Task: estimate the r²SCAN result for InGe (P-4m2).
Answer: net spin moment 0.00 Bohr magnetons per atom

Task: estimate the r2SCAN+rVV10 result for Ag2CuPO4 (P2_1/c).
Answer: signed distance to the hull of all other phases (positive above) 24 meV per atom and total density of states (TDOS) at E_F 0.21 per eV per atom

Task: estimate the a photovoltaic cell's simulation (drift-diffusion, with HSE06's gap and AMSET on r2SCAN's bands) result for PbSn6GeS8 (R3) (light: lamp, lifetime: 1, gap: HSE06, bands: semilocal).
Answer: light-to-electricity conversion efficiency under the lamp 9 %, V_oc under lamp light 0.33 V, short-circuit current per unit incident power under lamp illumination 443 mA/W and fill factor under lamp illumination 62 %

Q: What does r2SCAN+rVV10 give for La2WO5(O2) (P21)?
A: The ρ is 7.43 g/cm^3, the signed distance to the hull of all other phases (positive above) is 130 meV per atom and the energy of cohesion is 6.54 eV/atom.